First-principles data

crystal & space group & functional & result \\
\hline
YLuNi$_2$Sb$_2$ & P-4m2 & r2SCAN & highest zone-centre vibration of the computed cell 211.8 cm⁻¹; energy of mixing from YNiSb and LuNiSb in the F-43m structure 3.234 meV/atom \\
GaIn$_4$As$_3$N$_2$ & Imm2 & r2SCAN & highest zone-centre vibration of the computed cell 578.3 cm⁻¹; energy of mixing from GaIn4N5 and GaIn4As5 in the Imm2 structure 120.3 meV/atom \\
KYLuF7 & Amm2 & r2SCAN+D3(BJ) & highest zone-centre vibration of the computed cell 535.0 cm⁻¹ \\
Sr4Br3Cl5 & Pm & r2SCAN & highest zone-centre vibration of the computed cell 202.5 cm⁻¹; energy of mixing from SrBr2 and SrCl2 in the Pnma structure 9.225 meV/atom \\
InFeBr$_6$ & P-1 & HSE06 & highest zone-centre vibration of the computed cell 204.6 cm⁻¹ \\
La$_2$LuScO$_6$ & P2$_1$/c & r2SCAN & highest zone-centre vibration of the computed cell 649.0 cm⁻¹; energy of mixing from LaLuO3 and LaScO3 in the Pnma structure 6.146 meV/atom \\
Ba2La2O2Se3 & C2/m & r2SCAN & highest zone-centre vibration of the computed cell 522.7 cm⁻¹ \\
CuAgZnSnS4 & I-4 & BEEF-vdW & highest zone-centre vibration of the computed cell 310.3 cm⁻¹ \\